Calculated properties

formula; space group; case; observed; method; remark; result
iron(II) chloride (FeCl2); P42/mnm; (100) face, 14.9 Å thin film; -; PBE; not the ground state; surface energy σ 0.01 J m-2
tetragonal silver indium diselenide (110) surface; -; 13.1 Å thin film; bulk AgInSe2 (I-42d): band gap = 1.18 eV; HSEsol; -; calculated min. direct gap 1.615 eV